Simulation summary

- VSn2S5Se (P3m1), -0.8% uniaxial strain along [1-100]: rev-vdW-DF2 average transverse strain 0.226 %
- melilite-type Sr2MgGe2O7, +1% uniaxial strain along [001]: DFT (r2SCAN) average transverse strain -0.249 %
- tetragonal Ta3W3N4 (P4mm), +1% uniaxial strain along [110]: DFT (r2SCAN) average transverse strain -0.237 %
- trigonal WMo3Se2Te6 (P3m1), -3% uniaxial strain along [1-100]: rev-vdW-DF2 average transverse strain 0.646 %
- trigonal YSc2N3 (P-3m1), -1% uniaxial strain along [0001]: DFT (PBE) average transverse strain 0.192 %
- trigonal ordered Ga0.5Al0.5N (P3m1), -1% uniaxial strain along [11-20]: DFT (PBEsol) average transverse strain 0.244 %
- 15R-ZnS (R3m), -1.2% uniaxial strain along [11-20]: DFT (PBEsol) average transverse strain 0.355 %
- Hg4Zn4S3Te5 (P3m1), +1.2% uniaxial strain along [1-100]: DFT (PBEsol) average transverse strain -0.405 %
- Cr2Tl (I4/mmm), +1% uniaxial strain along [001]: DFT (PBEsol) average transverse strain -0.352 %
- rhombohedral Sc2GaAlS6 (R3), +1% uniaxial strain along [0001]: DFT (PBEsol) average transverse strain -0.280 %
- tetragonal perovskite lead titanium oxide, +1.5% uniaxial strain along [110]: DFT (PBE) average transverse strain -0.822 %
- trigonal Cr3O (P-31c), +1.2% uniaxial strain along [0001]: DFT (PBEsol) (remark: doubtful) average transverse strain -0.465 %